At the r2SCAN meta-GGA level, Rb2Pt (space group P63/mmc, #194) shows a density of 6.01 g/cm³, an energy above competing phases of 143 meV/atom and a cohesive energy of 2.39 eV/atom.